DFT results

Task: estimate the r2SCAN result for the (001) surface of Ac(CN2)Cl [P21/m].
Answer: specific surface energy 0.46 J/m²

Task: estimate the r2SCAN+rVV10 result for Nb2Mo [I4/mmm].
Answer: shear modulus 57 GPa and Young's modulus 156 GPa